With DFT (LDA), we obtain for Ni₂Ge in P6₃/mmc, hexagonal an enthalpy of formation of -0.29 eV atom⁻¹. Experimentally, Ni2Ge (Pnma) has a formation enthalpy of -110.1 kJ/mol.
With PET-MAD-S 1.6 (machine-learned potential), we obtain for ordered Ta₀.₅Nb₀.₅N in Pmm2, orthorhombic an enthalpy of formation of -1.37 eV atom⁻¹.
With DFT (LDA), we obtain for NiTa2P3F3 in Cm (remark: doubtful: it includes the strain energy of another functional's geometry) an enthalpy of formation of -1.27 eV atom⁻¹.
With DFT-PBE, we obtain for ordered CdSe₀.₄Te₀.₆ in Cm, monoclinic an enthalpy of formation of -0.52 eV atom⁻¹.
With DFT-r2SCAN, we obtain for HfV₃Si₄ in Pmm2, orthorhombic (remark: doubtful: it includes the strain energy of another functional's geometry) an enthalpy of formation of -0.29 eV atom⁻¹.
Calculations on YLuO₃ in R3̄c, rhombohedral with DFT-PBEsol yield an enthalpy of formation of -3.48 eV atom⁻¹.
Calculations on GeSn₂N₄ in Pm, monoclinic with SevenNet-0 (machine-learned potential) yield an enthalpy of formation of 0.17 eV atom⁻¹.
Calculations on ScZrMn₁₂P₇ in Pm, monoclinic with DFT-PBE yield an enthalpy of formation of -0.73 eV atom⁻¹.
Calculations on In2GaPAs2 in Imm2 with DFT-PBEsol yield an enthalpy of formation of -0.22 eV atom⁻¹.
With DFT-PBE, we obtain for Hf₂CN in Cm, monoclinic an enthalpy of formation of -1.20 eV atom⁻¹.
Calculations on InGaPAs in R3m, rhombohedral with DFT-PBEsol yield an enthalpy of formation of -0.27 eV atom⁻¹.
Calculations on A15 Cr₃Pt (started as P42/mmc) with vdW-DF-C09 (remark: doubtful: it includes the strain energy of another functional's geometry) yield an enthalpy of formation of 0.00 eV atom⁻¹.
Calculations on In₂Te₃ in Immm, orthorhombic with PBE+D3(BJ) yield an enthalpy of formation of -0.21 eV atom⁻¹. In the lab, In2Te3 (F-43m) shows a formation enthalpy of -47 kcal/mol (298 K).
With r²SCAN+D4, we obtain for NaAgH₂O₂ in Pm, monoclinic (remark: doubtful: it includes the strain energy of another functional's geometry) an enthalpy of formation of -0.97 eV atom⁻¹.
Calculations on NaHgAs in P4/nmm, tetragonal with PBE+D3(BJ) yield an enthalpy of formation of -0.21 eV atom⁻¹.
With PBE+U, we obtain for Sr₄MnO₆ in R3̄c, rhombohedral an enthalpy of formation of -2.82 eV atom⁻¹.